DFT results

phonons alone in PBEsol, at 300 K run on Li₆TlSb (space group #166) finished: electron MFP at 300 K = 7.2 nm
r²SCAN run on MoAl₅ (space group #155) finished: crystallographic density Dx = 4.22 g/cc, cohesive energy (E_coh) = 4.19 eV atom⁻¹, Fermi-level density of states = 0.25 per eV per atom [observed: MoAl5 (phase not stated): density = 3.981 g/cm³ (X-ray)]
HSE06 run on ZnGa₂SiN₄ (space group #31) finished: calculated band gap = 4.1 eV
r²SCAN run on Li₂Mg₂TeO₆ (space group #12) finished: formation energy from the elements = -2.2 eV atom⁻¹